Within rev-vdW-DF2, Al(C2H5)3 on the CH3-modified Al3Ta(110) slab (aluminum termination, initial CH3 surface density 7.2 per nm²) (1.4 nm² surface supercell) (remark: it may split as it lands; the layer has a lower arrangement that the search missed) is found to have a longest Al-C bond length within the adsorbate of 2.00 Å and a longest C-C bond length within the adsorbate of 1.54 Å.
Within rev-vdW-DF2, Al(N(CH3)2)Cp adsorbed on Al/Cu-terminated θ-CuAl2(101) is found to have a longest Al-C bond length within the adsorbate of 2.16 Å.
Within rev-vdW-DF2, Al(CH3)3* on CH3-precovered Mo(321), 7.2 CH3 nm⁻² (1.11 nm² surface supercell) (remark: it may split as it lands; the search may have missed a lower arrangement of the layer) is found to have a longest Al-C bond length within the adsorbate of 1.98 Å.
adsorbed Al(CH3)2 on IrAl(110) (mixed Al/Ir termination, F precoverage 9.8 nm⁻²) (1.02 nm² surface supercell) was studied in rev-vdW-DF2 (remark: the surface itself rearranges; an adsorbed state may be short-lived; the layer has a lower arrangement that the search missed; the search may have missed a lower arrangement of the layer; may include a further rebuilding of the surface), where its longest Al-C bond length within the adsorbate equals 1.95 Å and its C-H bond length within the adsorbate equals 1.10 Å.